Simulation summary

r²SCAN run on orthorhombic PdCu5 in Amm2 finished: absorption of a small sphere in water (400 to 700 nm) = 21 μm²/μm³, absorption of a small sphere in water (700 to 1350 nm) = 4.0 μm²/μm³
r²SCAN run on tetragonal Mg4IrPd3 in P4/mmm finished: absorption of a small sphere in water (400 to 700 nm) = 23 μm²/μm³, absorption of a small sphere in water (700 to 1350 nm) = 4.8 μm²/μm³
r²SCAN run on monoclinic SrMg3Zn in P2_1/m finished: absorption of a small sphere in water (400 to 700 nm) = 16 μm²/μm³, absorption of a small sphere in water (700 to 1350 nm) = 3.5 μm²/μm³
r²SCAN run on tetragonal HfRh3Al2 in P4/mmm finished: absorption of a small sphere in water (400 to 700 nm) = 17 μm²/μm³, absorption of a small sphere in water (700 to 1350 nm) = 5.7 μm²/μm³
r²SCAN run on orthorhombic Co3Ir in Cmmm finished: absorption of a small sphere in water (400 to 700 nm) = 12 μm²/μm³, absorption of a small sphere in water (700 to 1350 nm) = 3.8 μm²/μm³
r²SCAN run on Ca6In2NF in Fm-3m finished: absorption of a small sphere in water (400 to 700 nm) = 12 μm²/μm³, absorption of a small sphere in water (700 to 1350 nm) = 16 μm²/μm³
r²SCAN run on HfPd5As in P4/mmm finished: absorption of a small sphere in water (400 to 700 nm) = 12 μm²/μm³, absorption of a small sphere in water (700 to 1350 nm) = 3.1 μm²/μm³
r²SCAN run on tetragonal ZrTi2AuN in P4/mmm finished: absorption of a small sphere in water (400 to 700 nm) = 16 μm²/μm³, absorption of a small sphere in water (700 to 1350 nm) = 4.5 μm²/μm³
r²SCAN run on Zr3Ni5 in Cmcm finished: absorption of a small sphere in water (400 to 700 nm) = 13 μm²/μm³, absorption of a small sphere in water (700 to 1350 nm) = 3.9 μm²/μm³
r²SCAN run on orthorhombic TiCu5Au6 in Immm finished: absorption of a small sphere in water (400 to 700 nm) = 14 μm²/μm³, absorption of a small sphere in water (700 to 1350 nm) = 3.7 μm²/μm³
r²SCAN run on tetragonal Sr2PdAuN in P4/mmm finished: absorption of a small sphere in water (400 to 700 nm) = 21 μm²/μm³, absorption of a small sphere in water (700 to 1350 nm) = 8.5 μm²/μm³
r²SCAN run on monoclinic Sr4NiRh2C5 in C2/m finished: absorption of a small sphere in water (400 to 700 nm) = 19 μm²/μm³, absorption of a small sphere in water (700 to 1350 nm) = 7.9 μm²/μm³
r²SCAN run on monoclinic Sc4BiAsSe2 in P2/m finished: absorption of a small sphere in water (400 to 700 nm) = 14 μm²/μm³, absorption of a small sphere in water (700 to 1350 nm) = 11 μm²/μm³
r²SCAN run on L21 Cu2ZrAl finished: absorption of a small sphere in water (400 to 700 nm) = 15 μm²/μm³, absorption of a small sphere in water (700 to 1350 nm) = 7.4 μm²/μm³
r²SCAN run on monoclinic MgPt3B in C2 finished: absorption of a small sphere in water (400 to 700 nm) = 15 μm²/μm³, absorption of a small sphere in water (700 to 1350 nm) = 4.7 μm²/μm³
r²SCAN run on Mg2Pt3In in Cmmm finished: absorption of a small sphere in water (400 to 700 nm) = 20 μm²/μm³, absorption of a small sphere in water (700 to 1350 nm) = 4.9 μm²/μm³